First-principles data

Compound, Space group, Case, Theory, Remark, Result
fluorine-on-oxygen substitutional defect in amorphous indium-gallium-zinc oxide (In:Ga:Zn molar ratio of 5:1:6), -, "on the oxygen site formerly bound to zinc at 2.02 and 2.24 Å and to indium at 2.14 and 2.36 Å, Fermi energy at the conduction band edge, with respect to ½F2 and ½O2", HSE06 hybrid DFT, a learned potential made the glass; not checked against measurements; one site in one model, formation energy of the defect in the +1 charge state -1.59 eV
dimerized Si(100)-(2×1) surface saturated with one H atom per dimer atom, -, "tetrakis(dimethylamido)hafnium adsorbed on a full inhibitor layer of butylphosphonic acid (bound by BuPO3H2 + H* → PC4H10O3* + H2; 5.1 per nm²), less one molecule per cell,, supercell area of 1.18 nm²", rev-vdW-DF2//r²SCAN+rVV10, not checked against measurements, ΔE_ads for the molecularly adsorbed state (negative = stable) -0.61 eV
gaseous TaI2, -, -, ωB97M-V//PBE0-D3(BJ), a ground state's spin is unsure, relative energy of the broken-symmetry doublet (quartet = 0) 7.8 kJ/mol
[Ni(CH3S)(H2O)5]+ (solvent: water), -, "octahedral, triplet, ligand bound by 1 thiol S; ligand, in any protonation state: methanethiolate", B3LYP-D4/C-PCM with no outer waters, -, highest ν_harm 3830 1/cm
TiSi2, Fddd, "dissolved Rh, rich limits set by the pure elements or spontaneous vacancies, ignoring other compounds", PBEsol on r²SCAN geometries, the same calculation in r2SCAN missed its lab check; this route is in doubt, "equilibrium Ea for Ti-vacancy-assisted diffusion from the ground-state site, Ti-rich 8.29 eV; activation energy for Si-vacancy-mediated diffusion at equilibrium under Ti-rich conditions, referenced to the most stable site 2.14 eV; activation energy for Ti-vacancy-mediated diffusion at equilibrium under Si-rich conditions, referenced to the most stable site 5.83 eV; equilibrium Ea for Si-vacancy-assisted diffusion from the ground-state site, Si-rich 5.71 eV"
As_2O≡Ga• centre near the interface of Al2O3 on cation-terminated In0.5Ga0.5As(001), -, "0.5 Å into the In0.5Ga0.5As from interface 2, the lower cation-terminated (001) face of In0.5Ga0.5As against Al2O3, total charge 0, reaction: Ga-H → H in one of that atom's back bonds", HSE06 + transition-state theory with a kT/h prefactor, one path at one site in one model; the bonds that change differ from those named; not checked against measurements, "decadic logarithm of the forward rate constant in 1/s, corrected for zero-point energy, at 125 °C -5.1; decadic logarithm of the forward rate constant in 1/s, corrected for zero-point energy, at 400 °C 2.5; log10(k_rev/s⁻¹) with zero-point energy correction at 125 °C 3.7; log10(k_rev/s⁻¹) with zero-point energy correction at 400 °C 7.7"
reaction of adsorbed WO2Cl2 with adsorbed Si to form adsorbed WO2Cl and adsorbed SiCl on the Si-terminated (112) surface of WSi2 in the tetragonal structure, -, -, optB88-vdW//rev-vdW-DF2, the same calculation in rev-vdW-DF2 missed its lab check; the surface itself rearranges, activation energy relative to the separately adsorbed reactants 0.77 eV
reaction MnO3Cl(g) + e⁻ → MnO2Cl(g) + O⁻(g), -, -, ωB97M-V//ωB97X-D3(BJ), "not checked against measurements; unsure, as CCSD(T) disagrees; the double hybrid and the other functionals disagree; a ground state's spin is unsure", thermochemical threshold at 0 K 1.01 eV
OH-terminated amorphous Al2O3 (7.2 OH nm⁻²), -, "Xe atom (bonded to 2 F) of intact adsorbed XeF2, 0.90 nm⁻² coverage", r²SCAN+rVV10, "one small patch, and a learned potential made the glass; the surface is metastable, as it has a lower form; at best metastable, as a reacted form is lower", shortest Xe-F bond distance 1.95 Å; largest bonded Xe–F distance 2.13 Å; height above the topmost non-hydrogen atom of the adsorbate-free surface 0.6 Å
"loss of one H atom from adsorbed CH2C(C)CH to the Ru(10-15) surface, leaving CH2C(C)C* and H*", -, -, harmonic transition-state theory on RPBE//rev-vdW-DF2, -, "log10 of the forward rate constant in s⁻¹ at 200 °C 7.4; log10 of the forward rate constant in s⁻¹ at 300 °C 8.5; log10 of the forward rate constant in s⁻¹ at 400 °C 9.2; log10 of the reverse rate constant in s⁻¹ at 300 °C, per site at unit coverages 7.2"
gas-phase reaction GaBr → Ga + Br, -, -, PBE0-D3(BJ), not checked against measurements, BDE at 298 K 401.9 kJ/mol; ΔS of reaction at T = 298 K and p = 1 bar 92 J/(mol K)
germanium (space group Fd-3m) substitutionally doped with antimony to 6.8×10²⁰ atoms/cm³ (1.56 atomic percent), -, "periodic charge-neutral doping, pristine r2SCAN lattice constants, SOC not included, using the L-valley conduction band edge", TASK on r²SCAN geometries, not checked against measurements, "doping-induced valence band edge shift (aligned at the host cores) -0.058 eV; Bloch character retained by the valence band edge 100 %; Sb share of the VB edge 2.2 %; ΔE_CBM (doped minus undoped, host cores aligned) -0.065 eV; unfolded spectral weight of the conduction band minimum 99 %; proportion of the CBM wavefunction residing on Sb 2.6 %"
reaction Ti(cyclo[CCHCHCHCH])(CH3)2(Cp)* → Ti(CH3)2(Cp)* + cyclo[CCHCHCHCH]* on N/Ti-terminated TiN(100), -, -, RPBE//rev-vdW-DF2, "only an estimate, as no saddle converged", Ea from the adsorbed reactant 0.28 eV
amorphous Ga2O3 (a-Ga2O3), -, "Ga atom (neighbours O at 1.82, 1.87 and 1.90 Å; nearest metal Ga at 2.99 Å; 2.2 Å from the defect) with the most spin in its sphere at interstitial H (charge 0; as a hydroxyl; nearest metals Ga at 2.2 Å, Ga at 2.6 Å, Ga at 2.7 Å, Ga at 2.7 Å and Ga at 2.7 Å)", r2SCAN meta-GGA, not checked against measurements; a learned potential made the glass; this method's Ga and In couplings were 30 to 70% too small in two measured radicals; the isotropic part lacks core polarization; this form is never the stable one in HSE06, a_iso for ⁶⁹Ga 3252 MHz; principal value of A(⁶⁹Ga) with the smallest magnitude 3162 MHz; intermediate-magnitude principal value of the ⁶⁹Ga hyperfine tensor 3163 MHz; ⁶⁹Ga HFC tensor principal value of greatest magnitude 3431 MHz
interstitial silicon just below the molybdenum (111) surface, -, "Si coverage of 1.9 atoms/nm², most favorable site 2.15 to 4.3 Å beneath the surface", BEEF-vdW on rescaled rev-vdW-DF2 geometries, the same calculation in rev-vdW-DF2 missed its lab check on pure metals, "absorption energy (Si taken from solid Si, negative if exothermic) 4.59 eV; energy relative to adsorbed Si 6.15 eV"
gaseous HfO, -, name: hafnium monoxide, CCSD(T)//ωB97X-D3(BJ), not checked against measurements, VIE 7.86 eV
gas-phase dissociative ionization e⁻ + InF3(thf) → InF3⁺ + THF + 2 e⁻, -, thf: tetrahydrofuran, PBE0-D3(BJ)//ωB97X-D3(BJ), not checked against measurements, thermochemical threshold at 0 K 14.04 eV
reaction Ti(CH3CH(CH3)O)4(g) + 5 Al(CH3)3(g) → TiAl(s) + 4 Al(CH3CH(CH3)O)(CH3)2(g) + 7/3 CH3CCH(g) + 35/6 H2(g), -, -, ωB97M-V with measured sublimation enthalpies and rev-vdW-DF2's formation energy of the solid, this method missed its lab check, ΔH_rxn(298 K) 5.44 eV
β-Si3N4(0001) surface with 6.0 OH groups and 6.0 NH groups per nm², -, "etch step (*N)2(*NH)SiF + HF(g) → (*N)2SiF2···*NH2 (HF adding across the Si-N back bond (to *NH)), in-plane cell area of 1.50 nm²", transition-state theory on RPBE//r²SCAN+rVV10, "r2SCAN+rVV10 missed its lab check on barriers; the surface is metastable, as it has a lower form", log10(r/s⁻¹) for barrier crossing per vacant site from the gas at 1 Torr and 25 °C -20.3; log10(r/s⁻¹) for barrier crossing per vacant site from the gas at 1 Torr and 250 °C -10.5; log10(r/s⁻¹) for barrier crossing per vacant site from the gas at 1 Torr and 600 °C -5.3
gaseous Si(OH)(OtBu)3, -, name: tris(tert-butoxy)(hydroxy)silane, binary-encounter-Bethe (BEB) theory on Hartree-Fock orbitals with an ωB97M-V threshold, not checked against measurements, maximum total EI cross section 38.8 Å²; incident electron energy at maximum ionization cross section 82 eV
w-AlN:Y with Y at 16.7% of cation sites, -, "single-domain (0001) epitaxial film, +3% biaxial strain, alloy modeled by one Al40Y8N48 SQS", r2SCAN meta-GGA, not checked against measurements, "e33 2.27 C/m²; e31 -0.51 C/m²; e15 -0.15 C/m²; e31,f -1.52 C/m²"
gas-phase reaction Si(NHtBu)(NMe2)3 → Si(NMe2)3 + NHtBu, -, -, a collision-limit estimate on r²SCAN-D4//PBE0-D3(BJ), not checked against measurements, log10 of an upper bound on the high-pressure rate constant in s⁻¹ at 200 °C -22.5; log10 of an upper bound on the high-pressure rate constant in s⁻¹ at 300 °C -14.8; log10 of an upper bound on the high-pressure rate constant in s⁻¹ at 400 °C -9.5
Fe2P-type Pd2Si, -, -, DFT (PBEsol), not checked against measurements, "total Fermi surface area, summed over both spins 16.1 Å⁻²; vF (Fermi-surface average) 7.29 ×10⁵ m/s; N(EF) 0.197 states/(eV atom)"
Rh atom inserted into amorphous SiO2, -, "charge state q = +1, electron chemical potential at midgap, average over the cells' most stable sites", r²SCAN+rVV10 on r²SCAN geometries, not checked against measurements; a learned potential made the glass, incorporation energy with respect to bulk Rh 3.58 eV; solution energy with a gas-phase Rh atom as reference -2.20 eV